DFT results

compound	space group	case	method	⟨d_NN⟩ [Å]	film thickness measured between the outermost atomic centers [Å]	shortest interatomic distance [Å]
(100) monoclinic SrTcO₃ surface	C2/m	6.1 Å film	HSE06	1.979	3.709	1.801